Computed values

crystal  space group  functional  result
intermetallic HgIn3  Pm-3m  DFT (r2SCAN)  net magnetization 0.00 μB/atom
ThTe2I2  P-1  DFT (r2SCAN)  m*_DOS,e 2.49 mₑ; electron effective mass in the lightest direction 0.75 mₑ; maximum directional electron effective mass 3.99 mₑ; CB to CB+1 separation ΔE at the CBM k-point 0.50 eV; hole density-of-states effective mass (r2SCAN) 3.87 mₑ; hole effective mass in the lightest direction 0.86 mₑ
radium zirconium selenide Ra2ZrSe4  Pnma  r2SCAN+rVV10  formation enthalpy -1.95 eV per atom
sodium thallium oxide NaTlO  I4/m  DD-r2SCANH with spin-orbit coupling  bandgap difference (lowest direct − fundamental, DD-r2SCANH) 0.33 eV